First-principles data

Within DFT-PBE, Ga2Al2AsP3 (Fmm2) (-1% uniaxial strain along [010]) is found to have a maximum distance from Ga to its first-shell neighbors of 2.466 angstrom and a mean lateral strain ε_lat of 0.230 %.
Within DFT-r2SCAN, InGaTe2 (I222, #23) (at 3 GPa) is found to have a maximum distance from Ga to its first-shell neighbors of 3.505 angstrom and a relative volume change of -9.498 %.
Within DFT-r2SCAN, In2Ga3AlAs6 (P1, #1) (+1.2% biaxial strain in the (001) plane) is found to have a maximum distance from Ga to its first-shell neighbors of 2.503 angstrom and a strain component in the direction normal to (001) of -0.474 %.
Within DFT-PBEsol, In3GaN4 (Cm, #8) (-1.2% biaxial strain in the (100) plane) is found to have a maximum distance from Ga to its first-shell neighbors of 2.013 angstrom and a strain component in the direction normal to (100) of 0.841 %.